reaction Rh(CH2CHCHCH2)(Cp)* → Rh(cyclo[CCHCHCHCH])(CH2CHCHCH2)* + H* on Rh(211) precovered with 7.9 O per nm², 1.78 nm² surface supercell by RPBE//rev-vdW-DF2 (remark: the surface itself rearranges; the layer rearranges into a higher form than its reference, and a lower one may exist; the reactant is unbound in this method, so this means little) → activation barrier from the adsorbed reactant 0.97 eV
Mo(CH3)F5* fragmentation step giving MoF5* + CH3* on an Mo(111) slab by rev-vdW-DF2 (remark: this method missed its lab check; a lower path, on which other bonds change too, may exist; only an estimate, as no saddle converged) → activation barrier from the adsorbed reactant 1.11 eV
the reaction N2H4* → NH2NH* + H* on Ir(111) precovered with 1.2 (EtCp) per nm², 1.61 nm² cell by r2SCAN+rVV10//rev-vdW-DF2 (remark: the same calculation in rev-vdW-DF2 missed its lab check on clean surfaces' barriers) → activation barrier from the adsorbed reactant 0.72 eV, reverse activation barrier from the separately adsorbed products 0.95 eV
CH3CH2OH* → CH2CH2OH* + H* on Ru(0001) at a DMPD precoverage of 1.3 nm⁻², 1.59 nm² cell, dmpd: 2,4-dimethylpentadienyl by rev-vdW-DF2 (remark: this method missed its lab check on clean surfaces' barriers) → activation barrier from the adsorbed reactant 0.64 eV, reverse activation barrier from the separately adsorbed products 0.82 eV